First-principles data

Within DFT (r2SCAN), a freestanding 3.09-nm-thick (100)-oriented thin film of cubic OsSi in No. 221 (21 atomic layers thick, Si-terminated top and bottom, current in the [011] direction at 300 K) (remark: not checked against measurements; magnetic here, unlike the bulk, perhaps spuriously; functionals differ widely on its moments; another spin state competes) is found to have a ballistic electrical conductance per unit transverse length of 17.0 G₀/nm, a conductance per unit cross-section in the ballistic limit of 0.428 ×10¹⁵ S/m², a conductance per unit cross section relative to bulk in the ballistic limit of 0.935, a relative conductivity σ/σ_bulk (constant-τ approximation, same τ for both) of 0.654 and a percentage of ballistic conductance from the spin channel that dominates transport of 50 %. Within RPBE on rescaled r2SCAN geometries, a freestanding 0.19-nm-thick (0001)-oriented thin film of hexagonal Pd2Si in No. 189 (1-layer slab, Pd/Si termination on both surfaces, cleavage plane 1.75 Å above the next Pd/Si plane, 300 K, transport along [1-100]) (remark: not checked against measurements) is found to have a Sharvin conductance per unit width with EF shifted by -0.2 eV of 2.53 G₀/nm. A freestanding 0.73-nm-thick (110)-oriented thin film of tetragonal Ta2Si in No. 140 ([1-1-1] transport at 300 K, 7 atomic layers, two Ta-terminated surfaces with an as-cut outer Ta–Si interlayer distance of 0.75 Å) was studied in PBEsol on rescaled r2SCAN geometries (remark: not checked against measurements), where its Sharvin conductance per unit width with EF shifted by -0.2 eV equals 6.35 G₀/nm, its Sharvin conductance per unit width with EF shifted by -0.1 eV equals 5.28 G₀/nm, its Sharvin conductance per unit width with EF shifted by +0.1 eV equals 5.86 G₀/nm and its Sharvin conductance per unit width with EF shifted by +0.2 eV equals 5.70 G₀/nm. A freestanding 3.07-nm-thick (111)-oriented thin film of cubic Al3Sc in No. 221 (slab of 13 atomic layers, ordered O adlayer (3.5 atoms/nm²) on the top surface, 300 K, transport along [10-1]) was studied in DFT (r2SCAN) (remark: not checked against measurements), where its Sharvin conductance per unit width with EF shifted by -0.2 eV equals 15.3 G₀/nm, its Sharvin conductance per unit width with EF shifted by -0.1 eV equals 14.7 G₀/nm, its Sharvin conductance per unit width with EF shifted by +0.1 eV equals 13.8 G₀/nm and its Sharvin conductance per unit width with EF shifted by +0.2 eV equals 14.0 G₀/nm. Within PBEsol on rescaled r2SCAN geometries, a freestanding 1.11-nm-thick (10-11)-oriented thin film of hexagonal Ti in No. 194 (10-atomic-layer slab, Ti termination on both sides, each cut 0.37 Å above the adjacent layer, 300 K, current ∥ [1-210]) (remark: not checked against measurements; functionals differ widely on its moments) is found to have a Sharvin conductance per unit width with EF shifted by -0.2 eV of 8.36 G₀/nm, a Sharvin conductance per unit width with EF shifted by -0.1 eV of 7.20 G₀/nm, a Sharvin conductance per unit width with EF shifted by +0.1 eV of 9.04 G₀/nm and a Sharvin conductance per unit width with EF shifted by +0.2 eV of 8.33 G₀/nm. A freestanding 2.27-nm-thick (110)-oriented thin film of tetragonal MoSi2 in No. 139 (number of atomic layers: 10, T: 300 K, transport axis: [1-1-1]) was studied in DFT (r2SCAN) (remark: not checked against measurements), where its ballistic electrical conductance per unit transverse length equals 7.09 G₀/nm, its conductance per unit cross-section in the ballistic limit equals 0.242 ×10¹⁵ S/m², its conductance per unit cross section relative to bulk in the ballistic limit equals 1.79 and its relative conductivity σ/σ_bulk (constant-τ approximation, same τ for both) equals 1.04. Within PBEsol + non-self-consistent spin-orbit coupling on rescaled r2SCAN geometries, a freestanding 0.65-nm-thick (11-20)-oriented thin film of hexagonal MoP in No. 187 (slab of 4 atomic layers, ordered F adlayer (5.6 atoms/nm²) on the top surface, 300 K, transport along [0001]) (remark: not checked against measurements) is found to have a Sharvin conductance per unit width with EF shifted by -0.2 eV of 7.40 G₀/nm, a Sharvin conductance per unit width with EF shifted by -0.1 eV of 7.88 G₀/nm, a Sharvin conductance per unit width with EF shifted by +0.1 eV of 4.05 G₀/nm and a Sharvin conductance per unit width with EF shifted by +0.2 eV of 4.88 G₀/nm. A freestanding 1.14-nm-thick (110)-oriented thin film of cubic Cu in No. 225 (slab of 9 atomic layers, ordered N adlayer (5.5 atoms/nm²) on the top surface, 300 K, transport along [1-10]) was studied in RPBE on rescaled r2SCAN geometries (remark: not checked against measurements), where its ballistic electrical conductance per unit transverse length equals 9.22 G₀/nm, its conductance per unit cross-section in the ballistic limit equals 0.611 ×10¹⁵ S/m², its conductance per unit cross section relative to bulk in the ballistic limit equals 0.547, its relative conductivity σ/σ_bulk (constant-τ approximation, same τ for both) equals 0.275 and its ballistic conductance ratio G/G_clean (same crystallographic direction) equals 0.535.